Compound	Space group	Case	Method	Calculated bandgap [eV]
Sr$_6$CTeCl$_6$	P4/mmm, #123	keeping the Ca$_6$CTeCl$_6$ lattice	HSE12s	0.00